oxygen vacancy in low-density amorphous InGaZnO<sub>4</sub> (5.24 g/cm³), 168-atom cell, configuration 3 by HSE06 (relaxed in HSE06) + transition-state theory with r2SCAN prefactors (remark: a learned potential made the glass; not checked against measurements; corrected for the glass's own relaxation) => log D (base 10, D in cm²/s) for the +2 charge state at 100 °C -21.9, log D (base 10, D in cm²/s) for the +2 charge state at 200 °C -17.3, log D (base 10, D in cm²/s) for the +2 charge state at 300 °C -14.3, log D (base 10, D in cm²/s) for the +2 charge state at 400 °C -12.2
a-In–Ga–Zn–O with cation ratio In:Ga:Zn = 2:3:1, Ga atom (bonded to 4 O; 3.10 Å from the defect) at interstitial H (charge -1; as H on metal; nearest metals Ga at 1.6 Å, In at 2.0 Å, Zn at 3.0 Å, Ga at 3.1 Å and In at 3.5 Å) by DFT (r2SCAN) (remark: not checked against measurements; a learned potential made the glass; usually not the lowest form at this charge; includes a lasting rearrangement of the glass; without the cell's charged background, about 0.2 eV higher per unit of positive charge; with the core hole its sign may differ) => initial-state Ga 1s binding energy relative to the average for gallium in the defect-free film 0.07 eV, Ga 1s binding energy shift in the initial-state approximation, relative to the same atom without the defect 0.05 eV
OH-terminated m-ZrO<sub>2</sub>(-111) (4.5 bridging OH nm⁻²), intact adsorbed HfF4, 0.75 nm⁻² coverage by r2SCAN on r2SCAN+rVV10 geometries (remark: a bond of the surface opens) => change in the vacuum energy level from the adsorbate-free to the adsorbate-covered surface 0.82 eV
amorphous In-Zn-O with In:Zn = 1:2, O atom (bonded to 2 In and 2 Zn; 2.60 Å from the defect) at an O vacancy holding two H (charge 0; as two H on metals; the missing O was bonded to 1 In and 3 Zn; nearest metals Zn at 1.8 Å, In at 1.8 Å, Zn at 2.2 Å, Zn at 2.7 Å and In at 3.2 Å) by HSE06 on r2SCAN geometries (remark: such values missed their lab check; a learned potential made the glass) => ¹⁷O C_Q -1.66 MHz
amorphous Ga-Zn-O with Ga:Zn = 1:5, H atom (neighbours Zn at 1.63 Å (which has 3 O), Zn at 1.68 Å (3 O); nearest O at 2.56 and 2.61 Å) at an O vacancy holding two H (charge 0; as two H on metals; the missing O was bonded to 1 Ga and 3 Zn; nearest metals Ga at 1.6 Å, Zn at 2.1 Å, Zn at 2.2 Å, Zn at 3.0 Å and Zn at 3.5 Å) by HSE06 on r2SCAN geometries (remark: such values missed their lab check, which had only other elements; a learned potential made the glass; includes a lasting rearrangement of the glass) => ²H quadrupole coupling C_Q (eQV_zz/h) 0.053 MHz, quadrupolar asymmetry 0.76
clean (100) surface of TiN, C atom (bonded to H and 2 C, and to Ti of the surface) of intact adsorbed (benzene)(1,3-cyclohexadiene)ruthenium, 0.86 nm⁻² coverage by r2SCAN ΔSCF on r2SCAN+rVV10 geometries (remark: not checked against measurements; partly dissociated, with a bond stretched by over 18%) => core-level C 1s binding-energy shift (relative to C bonded to H, 2 C and Ru in gaseous Ru(C6H6)(chd), a mean over 6 such atoms, after adding the adsorbate-free surface's work function) -3.11 eV, initial-state part of the C 1s shift (relative to C bonded to H, 2 C and Ru in gaseous Ru(C6H6)(chd), a mean over 6 such atoms, after adding the adsorbate-free surface's work function) -0.78 eV, final-state (screening) part of the C 1s shift (relative to C bonded to H, 2 C and Ru in gaseous Ru(C6H6)(chd), a mean over 6 such atoms, after adding the adsorbate-free surface's work function) -2.33 eV
the gas-phase addition MoO2Br2 + HBr → MoO(OH)Br3 by CCSD(T)//ωB97X-D3(BJ) (remark: not checked against measurements) => reaction enthalpy ΔH<sub>r</sub> (298 K) 17.9 kJ mol⁻¹
freestanding ZrO<sub>2</sub> membrane with (-111) faces and 6 cation layers, derived from the monoclinic P21/c polymorph, with 2 H2O taken up on each face, doped with 1 Ti for Zr per 44 Å² cell, dopants in the second cation layer by r2SCAN+rVV10 (remark: this method missed its lab check) => E<sub>seg</sub> (vs. middle of the film, negative = favorable) -0.024 eV per Ti